Within r²SCAN, NbOTe (Pmn21) is found to have a density of electronic states g(E) within roughly 0.2 eV on either side of the Fermi level of 0.618 states/eV per atom.

Within GGA-PBEsol, PdFe3 (R-3m) is found to have a ΔH_f of 0.13 eV atom⁻¹.

Within B3LYP, vacancy-ordered double perovskite K2TiCl6 (Fm-3m) is found to have a computed band-gap energy of 3.75 eV.

A sheet of MgI2 (+1.6% uniaxial strain in its plane, at right angles to a shortest lattice vector) was studied in MACE-MPA-0 (machine-learned potential) (remark: without LO-TO splitting), where its highest phonon wavenumber at q = 0 (without LO–TO splitting) equals 294 cm⁻¹.

rock-salt TiN ([001] axis strained uniaxially by -3%) was studied in MEAM (force field) (remark: without LO-TO splitting), where its highest phonon wavenumber at q = 0 (without LO–TO splitting) equals 582 cm⁻¹.

NaVPO5 (C2/c) (spins alternating (001) planes) was studied in GGA-PBEsol, where its net magnetization equals 0.00 Bohr magnetons per atom.

Mn6ZnSnC2 (P4/mmm) ([100] axis strained uniaxially by +3.6%) was studied in GGA-PBEsol, where its density of electronic states g(E) within roughly 0.2 eV on either side of the Fermi level equals 0.890 states/eV per atom, its spin polarization near the Fermi level equals -33.35 %, its highest spin magnetic moment among all atomic sites equals 1.705 μ_B, its energy difference ΔE with respect to the unstrained lattice equals 15.66 meV per atom and its axial stress under uniaxial loading (tensile positive) equals 11.44 GPa.

Within GGA-PBEsol, NiTa2 (Fm-3m) is found to have a density of electronic states g(E) within roughly 0.2 eV on either side of the Fermi level of 1.207 states/eV per atom and a Fermi velocity averaged over the Fermi surface of 3.183 10⁵ m/s.

Within vdW-DF-cx, BaSrNb2O6 (Fm-3m) is found to have a ΔH_f of -3.18 eV atom⁻¹.

Mg2TiSiO6 (R-3) (R-3 order with 100% unlike pairs) was studied in r²SCAN, where its ρ equals 3.856 g cm⁻³, its average nearest-neighbor distance equals 1.859 Å, its lattice constant a equals 4.915 Å and its unit cell dimension c equals 27.24 Å.

Within GGA-PBEsol, a nanosheet of SnPt2S2Te3Se (uniaxial strain of -1.2% parallel to the shortest primitive vector) is found to have a computed lowest direct band-gap energy E_dir of 1.282 eV.

SiGe (P3m1) (at p = 2 GPa) was studied in GFN1-xTB (tight binding), where its lowest optical-branch frequency at the BZ center (negative for an imaginary mode) equals 53.16 cm⁻¹.

Within GGA-PBE, Ba2ScBiO6 (P4/mmm) is found to have a ΔH_f of -2.36 eV atom⁻¹.

Within r²SCAN, La2MnAlO6 (P4/mmm) (remark: doubtful: it includes the strain energy of another functional's geometry) is found to have a ΔH_f of -3.27 eV atom⁻¹.

chalcopyrite CdSiAs2 ((001) in-plane biaxial strain of +4.5%) was studied in r²SCAN (remark: without LO-TO splitting), where its highest phonon wavenumber at q = 0 (without LO–TO splitting) equals 379 cm⁻¹.

Within AM05, Li2CSe3 (P63/mcm) is found to have a cell volume per atom of 19.1 A^3/atom.

A nanosheet of PbTiO3 was studied in r2SCAN+rVV10 (remark: doubtful), where its ionization potential (IP) equals 5.12 eV.

HgCd2SeTe2 (I-4m2) was studied in LDA, where its ΔH_f equals -0.34 eV atom⁻¹.

In the lab, Ba0.5Sr0.5TiO3 (alloy, Pm-3m) shows an optical gap of 3.96 eV (film). BaSrTi2O6 (P4mm) ((001) in-plane biaxial strain of +3%) was studied in rSCAN, where its computed band-gap energy equals 2.01 eV.

Within PET-MAD-S 1.6+D3(BJ) (machine-learned potential), MgZnCl4 (P-4m2) ([110] axis strained uniaxially by +2%) is found to have an energy difference ΔE with respect to the unstrained lattice of 0.373 meV per atom and an axial stress under uniaxial loading (tensile positive) of 0.266 GPa.

ScGaO3 (R3c) was studied in SevenNet-l3i5 (machine-learned potential), where its cell volume per atom equals 11.0 A^3/atom.

Within PBE+D3(BJ), PtS2 (P-3m1) ((0001) in-plane biaxial strain of -1.6%) is found to have an energy difference ΔE with respect to the unstrained lattice of 6.640 meV per atom and an avg. in-plane stress (+ = tension) of -3.853 GPa.

Au (Im-3m) was studied in GGA-PBE, where its density of electronic states g(E) within roughly 0.2 eV on either side of the Fermi level equals 0.294 states/eV per atom, its Fermi velocity averaged over the Fermi surface equals 13.70 10⁵ m/s, its elastic modulus C11 equals 135.6 GPa, its elastic modulus C12 equals 145.1 GPa and its elastic modulus C44 equals 56.62 GPa.

InAlN2 (P3m1) (+1% biaxial strain in the (0001) plane) was studied in r2SCAN+D3(BJ), where its static k value equals 10.2.